HSE06 hybrid DFT run on Ge1 Sc4 Se3 (No. 65) finished: near-Fermi-level density of states (DOS, window half-width ≈ 0.2 eV) = 0.302 states/eV per atom, polycrystalline shear modulus in the Voigt-Reuss-Hill approximation = 54.65 GPa, aggregate Young's modulus Y (VRH) = 134.9 GPa, Voigt-Reuss-Hill Poisson ratio ν_VRH = 0.234, longitudinal wave velocity of the polycrystalline aggregate = 5.632 km s⁻¹, transverse sound velocity v_t of the polycrystalline aggregate = 3.318 km s⁻¹